{"formula": "zincblende BN", "case": "C-S pair (CN–SN), net charge +1, electron spin 1/2, roughly Cs local symmetry", "xc": "HSE", "total boron spin population [electrons]": 0.21, "total carbon spin population [electrons]": 0.36, "total nitrogen spin population [electrons]": 0.34, "total sulfur spin population [electrons]": 0.09}